Calculated properties

We ran optB88-vdW on the cesium actinium telluride CsAcTe$_{2}$ [R$\bar{3}$m] and found that its calculated largest eigenvalue gap in the neighborhood of the Fermi level is 1.851 eV and its calculated E$_{gap}$ (HOMO-LUMO) is 1.851 eV.